First-principles data

According to HISS, the (010) surface of ZnSiO3 [Pnc2] (14.4 Å film) has a CBM depth below vacuum of 2.70 eV. At the rev-vdW-DF2 level, TaIrSi [Pnma] shows a N(E) within ~0.4 eV of EF of 0.311 states/eV per atom. At the PET-MAD-S 1.6 (machine-learned potential) level, In3Al2P5(010) surface [C2/m, No. 12] (5.6 Å film) shows a surface energy per unit area of 0.61 J/m^2. According to r2SCAN meta-GGA, PtAg3 [C2/m, No. 12] has a unit-cell parameter a of 9.510 angstrom, a lattice constant b of 2.856 angstrom, a c of 4.969 angstrom, a theoretical density of 12.95 g/cm³, an average nearest-neighbour interatomic distance of 2.843 angstrom and a ∠(a, c) of the conventional cell of 99.84 deg. According to PBEsol+DMFT, NbZnGa [P4/nmm, No. 129] has a maximum long-time d-shell magnetic moment in the paramagnetic phase of 0.042 μB, a highest instantaneous on-site magnetic moment of the d electrons of 1.750 μB and a quasiparticle mass renormalisation of 1.107. At the AM05 level, HfTi2ZrO [P4/mmm, No. 123] shows a calculated band gap of 0.00 eV. According to r2SCAN meta-GGA, CdPbTa2O7 [Imma, No. 74] has an energy relative to the composition-weighted average of Pb2Ta2O7 and Cd2Ta2O7 in their Fd-3m forms of -32.08 meV per atom. According to r2SCAN meta-GGA, a Ru dopant on a Co site (next to 4 Co and 8 Fe) in Fe4Co3Pd [I4/mmm, No. 139] (1 in 12) has a N(E) within ~0.4 eV of EF of 0.610 states/eV per atom, an electron spin polarization in an energy window around EF of -55.94 %, a net spin magnetization integrated over the cell of 71.81 μB and a maximum local spin moment of 3.186 μB. According to DFT (PBEsol), a neutral Mg antisite on the Zn site (14-fold site) in MgCu3Zn9 [P-1, No. 2] (26-atom cell) has a N(E) within ~0.4 eV of EF of 0.285 states/eV per atom. According to HSE06 hybrid DFT, CoGaGe [P4/nmm, No. 129] (remark: doubtful: it includes the strain energy of another functional's geometry) has a ΔEf of -0.14 eV atom⁻¹. At the HSE06 hybrid DFT level, Al substituting for V in MgV2P2O10 [C2/m] (1 in 6) shows an energy of substitution of 1.46 eV. At the PET-MAD-S 1.6 (machine-learned potential) level, an As dopant on a S site (next to 2 Hf and 1 Zr) in a sheet of HfZrS2Se2 (1 in 12) shows an energy of substitution of 2.79 eV. According to DFT (PBEsol), Sn substituting for Ni in Ti2Ni [Fd-3m] (1 in 8) has an energy of substitution of 0.44 eV. According to DFT (PBEsol), Co substituting for Fe in TiNbFe4 [F-43m] (1 in 16) has a N(E) within ~0.4 eV of EF of 1.310 states/eV per atom, an electron spin polarization in an energy window around EF of -9.63 %, a net spin magnetization integrated over the cell of 11.9 μB and a maximum local spin moment of 1.060 μB. At the r2SCAN meta-GGA level, tetragonal SrRuO3 [I4/mcm, No. 140] shows a N(E) within ~0.4 eV of EF of 0.296 states/eV per atom, an electron spin polarization in an energy window around EF of -78.64 % and a maximum local spin moment of 1.248 μB. In the lab, SrRuO3 (perovskite, Pnma) shows an ordered moment of 1.4 μB (for Ru, neutron diffraction). At the r2SCAN meta-GGA level, a neutral Hf vacancy in Ba3ScHf2O9 [P-3m1, No. 164] (30-atom cell, from the pure elements) shows a ΔEf of 19.15 eV.